First-principles data

1. Cs₃ErS₃ [C2/m, no. 12]: a thermal average over PBEsol's bands (fitted to HSE06's) valence-band conductivity effective mass based on HSE06 bands 4.704 m₀
2. BiRhTe [Pca2₁, no. 29], temperature: 300: r²SCAN+rVV10 four-phonon contribution to the total scattering rate of heat-carrying phonons at 300 K (BTE, r2SCAN) 3.1 %, cutoff MFP giving half of the total lattice thermal conductivity at 300 K by the BTE with the r2SCAN meta-GGA 124.1 nm